Computed values

Formula & Space group & System & Functional & Result \\
\hline
In2ScAlN4 & Pm & +3% biaxial strain in the (100) plane, other dimensions held & DFT-PBEsol & mean in-plane stress, positive in tension 9.582 GPa \\
NbMoO5 & Amm2 & at 2 GPa & DFT-PBE & lattice constant a 3.811 Å; lattice constant b 3.838 Å; lattice constant c 13.02 Å; density 4.688 g/cm³; mean distance to the nearest neighbour 1.901 Å; shortest distance from O to its first shell of neighbours 1.816 Å \\
WMoS4 & P-3m1 & +1% biaxial strain in the (0001) plane & GFN1-xTB (tight binding) & energy relative to the unstrained cell 2.270 meV/atom; mean in-plane stress, positive in tension 2.059 GPa \\
Au$_2$Pb & Fd$\bar{3}$m & - & DFT (LDA) & lowest optical phonon at the zone centre (negative if imaginary) -36.37 cm⁻¹ \\